Computed values

According to BLYP, an Ir atom occupying a Ca lattice site in V<sub>2</sub>CaO<sub>5</sub> in P2<sub>1</sub>/m, monoclinic (1 of 4 replaced) (remark: doubtful: it includes the strain energy of another functional's geometry) has a substitution energy of 8.08 eV.
At the r²SCAN+SOC level, an Ir atom occupying a Pt lattice site (next to 6 Al, 2 Ni and 4 Pt) in Al<sub>2</sub>NiPt<sub>3</sub> in C2/m, monoclinic (1 of 18 replaced) (remark: doubtful: it includes the strain energy of another functional's geometry) shows a substitution energy of 0.45 eV.
According to PBEsol, a Zn atom occupying an In lattice site in In<sub>2</sub>Pd<sub>9</sub>Sb in P4/mmm, tetragonal (1 of 8 replaced) has a substitution energy of 0.74 eV.
At the r2SCAN level, In substituting for Al in CaAu2Al in Pnma (1 in 8) shows a substitution energy of 0.39 eV.
At the PBEsol level, a Zn atom occupying an Al lattice site (12-fold site) in Al<sub>8</sub>Mn<sub>4</sub>Sc in C2/m, monoclinic (1 of 16 replaced) shows a substitution energy of 0.59 eV.
At the HSE06 level, Rh substituting for Si in Ni3Si in Pm-3m (1 in 8) (remark: doubtful: it includes the strain energy of another functional's geometry) shows a substitution energy of 3.34 eV.
According to PET-OMat-S (machine-learned potential), B substituting for N (next to 3 Hf and 3 Sc) in Sc5Hf3N8 in R-3m (1 in 16) has a substitution energy of 3.50 eV.
At the LDA level, S substituting for O (6-fold site) in K3NO3 in I4cm (1 in 12) (remark: doubtful: it includes the strain energy of another functional's geometry) shows a substitution energy of 1.06 eV.
According to r²SCAN+rVV10, a N atom occupying a S lattice site (site 1 of 3) in SnPb<sub>5</sub>S<sub>3</sub>Se<sub>3</sub> in Pmm2, orthorhombic (1 of 12 replaced) (remark: doubtful) has a substitution energy of 3.38 eV.
According to r²SCAN+rVV10, a K atom occupying a Cs lattice site (8-fold site) in MnCs<sub>3</sub>H<sub>5</sub> in I4/mcm, tetragonal (1 of 12 replaced) has a substitution energy of 0.17 eV.
At the r2SCAN level, a Mn atom occupying a Ti lattice site (site 2 of 2) in NbTi<sub>4</sub>HfN<sub>6</sub> in P4/mmm, tetragonal (1 of 16 replaced) (remark: doubtful: it includes the strain energy of another functional's geometry) shows a substitution energy of 3.85 eV.
According to HSE06, a Mg atom occupying an In lattice site (site 4 of 4) in In<sub>2</sub>SiO<sub>5</sub> in P-1, triclinic (1 of 8 replaced) (remark: doubtful: it includes the strain energy of another functional's geometry) has a substitution energy of 0.42 eV.
According to r2SCAN, Co substituting for Pd (site 2 of 4) in Pd9AgSn2 in P4/mmm (1 in 18) has a substitution energy of 0.81 eV.
According to MACE-MPA-0 (machine-learned potential), Pd substituting for Pt in PtCuAl in P-3m1 (1 in 12) has a substitution energy of 0.24 eV.
According to vdW-DF-cx, a Lu atom occupying a Sc lattice site in In<sub>2</sub>ScYN<sub>4</sub> in C2/m, monoclinic (1 of 4 replaced) (remark: doubtful: it includes the strain energy of another functional's geometry) has a substitution energy of 0.12 eV.
At the PBEsol level, a Nb atom occupying a Hf lattice site in CuPd<sub>2</sub>Hf in Pmmn, orthorhombic (1 of 8 replaced) shows a substitution energy of 1.22 eV.